First-principles data

formula  system  method  remark  formation energy in the +2 charge state with the Fermi level at the valence band maximum [eV]  formation energy in the +1 charge state with the Fermi level at the valence band maximum [eV]  formation energy in the -1 charge state with the Fermi level at the valence band maximum [eV]  defect formation energy at mid-gap [eV]
trigonal YOF  Ca substituting for Y, under the most favourable growth conditions for the dopant, Δμ_Ca = -5.71 eV and Δμ_Y = -8.04 eV relative to the elemental phases  r²SCAN with HSE06 band edges  not checked against measurements  0.01  0.82  3.11  -0.21